Computed values

Within DFT (PBE), MgZnO2 [#31] (+2% axial strain in the [010] direction) (remark: doubtful) is found to have a hole mass (harmonic mean over directions) of 1.002 m_e. AlYO3 [#156] was studied in r2SCAN meta-GGA, where its hole mass (harmonic mean over directions) equals 1.373 m_e. ZrGe4SiN8 [#160] was studied in DFT-LDA, where its hole mass (harmonic mean over directions) equals 0.788 m_e. Ge4S2SeTe [#6] was studied in rev-vdW-DF2, where its hole mass (harmonic mean over directions) equals 0.537 m_e. Within r2SCAN meta-GGA, CdMg5Te6 [#5] (+1% axial strain in the [010] direction) is found to have a hole mass (harmonic mean over directions) of 0.640 m_e. Within PBE+D3(BJ), TaNb2VO10 [Pm] (-0.75% uniaxial strain along [100]) (remark: doubtful) is found to have a hole mass (harmonic mean over directions) of 2.279 m_e. Within DFT-LDA, PbSnO2 [#99] (+0.5% axial strain in the [110] direction) (remark: doubtful) is found to have a hole mass (harmonic mean over directions) of 2.821 m_e. Within DFT (PBEsol), BiAsO4 [I41/a] is found to have a hole mass (harmonic mean over directions) of 1.021 m_e. Within DFT (PBE), cotunnite (PbCl2) [Pnma] (+0.75% biaxial strain in the (010) plane) is found to have a hole mass (harmonic mean over directions) of 2.807 m_e, an energy relative to the unstrained cell of 0.242 meV/atom and a mean in-plane stress, positive in tension of 0.179 GPa. Within r2SCAN+D3(BJ)-ATM, potassium fluoride [#225] (+2% axial strain in the [001] direction) (remark: doubtful) is found to have a hole mass (harmonic mean over directions) of 2.817 m_e. WMoO6 [#11] (-1.6% axial strain in the [010] direction) was studied in rev-vdW-DF2, where its hole mass (harmonic mean over directions) equals 1.758 m_e, its energy relative to the unstrained cell equals 2.475 meV/atom and its uniaxial stress, positive in tension equals -3.849 GPa. Within DFT-LDA, Pb2ScTaO6 [P4/mmm] (remark: doubtful) is found to have a hole mass (harmonic mean over directions) of 0.464 m_e.